transition-state theory on ωB97M-V//r2SCAN+rVV10 run on methylated amorphous SiO2 with 2.8 Si-CH3/nm² and 1.4 OH/nm² (model of SiOCH), MoO2Cl2 adsorbed on a full inhibitor layer of butylphosphonic acid (bound by BuPO3H2 + OH* → PC4H10O3* + H2O; 0.7 per nm²), lateral cell area 1.45 nm², under 10 Pa of gas (remark: not checked against measurements; one patch of a glass that a learned potential made; the slab may have a lower form; with estimated vibrations) finished: log10(equilibrium coverage) of the molecularly adsorbed species at 400 °C, as a fraction of sites and with reactions neglected = -7.3